Simulation summary

Calculations on atomic H adsorbed on Si-terminated tetragonal MoSi2(112) precovered with 14.5 O per nm² (1.24 nm² cell) with rev-vdW-DF2 (remark: this method missed its lab check on clean surfaces; the surface itself rearranges; the layer has a lower arrangement that the search missed; may include a further rebuilding of the surface) yield a formation energy (against H2(g)) of -0.59 eV and a change in adsorption energy from the clean surface (positive if weaker) of -0.07 eV.
Calculations on F on O's site in amorphous In-Ga-Zn oxide (In:Ga:Zn = 5:1:3) (at an O site originally bonded to Ga at 1.88 Å, In at 2.16 Å, In at 2.18 Å, In at 2.23 Å, Fermi level at the conduction band minimum, against ½F2 and ½O2) with HSE06 (relaxed in HSE06) (remark: a learned potential made the glass; not checked against measurements; one site in one model; includes a lasting rearrangement of the glass) yield a formation energy (charge -1) of 0.53 eV.